| Crystal | Case | Theory | Remark | V(r)/[Z₁Z₂e²/(4πε₀r)] at a separation of 2.4 Å | V(r)/[Z₁Z₂e²/(4πε₀r)] at a separation of 2.6 Å | V(r)/[Z₁Z₂e²/(4πε₀r)] at a separation of 2.8 Å | V(r)/[Z₁Z₂e²/(4πε₀r)] at a separation of 3 Å | V(r)/[Z₁Z₂e²/(4πε₀r)] at a separation of 3.25 Å | V(r)/[Z₁Z₂e²/(4πε₀r)] at a separation of 3.5 Å |
|---|---|---|---|---|---|---|---|---|---|
| an isolated pair of neutral Xe and Ba atoms | lowest electronic state found, the interaction energy over the bare nuclei's repulsion | scalar-relativistic r²SCAN | not checked against measurements | 0.000238 | 0.000137 | 7.86e-05 | 4.61e-05 | 2.56e-05 | 1.62e-05 |